O vacancy close to the interface between Al2O3 and the cation-terminated (001) surface of In0.5Ga0.5As, 5.8 Å into the amorphous Al2O3 from interface 1, the upper cation-terminated (001) face of In0.5Ga0.5As against Al2O3, total charge 0, reaction: the O vacancy + H2 → 2 H on its cations by HISS (remark: one path at one site in one model; not checked against measurements) → formation energy of the initial state from the neutral site and gas-phase H2 0.94 eV, ΔE_TS vs. neutral site + H2(g) 1.09 eV, energy of the final state with respect to the neutral site plus free H2 -1.12 eV
regular In-O bond near the interface of Al2O3 on In-terminated InP(001), 0.5 Å into the amorphous Al2O3 from interface 1, the upper cation-terminated (001) face of InP against Al2O3, total charge 0, reaction: In-O + H2 → In-H + H-O by DFT-HSE06 (remark: one path at one site in one model; the bonds that change differ from those named; may include a change elsewhere in the stack; not checked against measurements) → formation energy of the initial state from the neutral site and gas-phase H2 0.62 eV, ΔE_TS vs. neutral site + H2(g) 0.91 eV
missing oxygen atom near the interface of o-HfO2(100) on a-SiO2, 5.8 Å into the orthorhombic HfO2 from interface 1, total charge 0, reaction: among the atoms of the O vacancy + H2, a step that breaks Hf-H and forms Hf-H and Hf-H by DFT-HSE06 (remark: one path at one site in one model; the start was held apart, and is no minimum; not checked against measurements) → formation energy of the initial state from the neutral site and gas-phase H2 -0.37 eV
normal Si-N bond close to the Si(001)/Si4O5N2 interface, 0.9 Å into the Si from interface 1, total charge 0, reaction: Si-N + H2 → Si-H + H-N by DFT-HSE06 (remark: one path at one site in one model; not checked against measurements) → formation energy of the initial state from the neutral site and gas-phase H2 1.62 eV, ΔE_TS vs. neutral site + H2(g) 3.05 eV, energy of the final state with respect to the neutral site plus free H2 0.84 eV